DFT (PBEsol) gives zb-AlN:Ca,Sn with Ca on 8.33% and Sn on 8.33% of cation sites (stress-free, Al₄₀Ca₄Sn₄N₄₈ SQS supercell, one configuration) (remark: not checked against measurements) a lattice constant a of 4.488 Å. DFT (r2SCAN) gives an O atom (bonded to 2 In and 1 Ga at 1.83 to 2.14 Å) in amorphous In-Ga-Zn oxide (In:Ga:Zn = 3:2:1) (defect-free, quenched sample 7) (remark: such values missed their lab check; a learned potential made the glass) a quadrupole coupling C_Q of ¹⁷O of 5.34 MHz and a field-gradient asymmetry η of 0.19.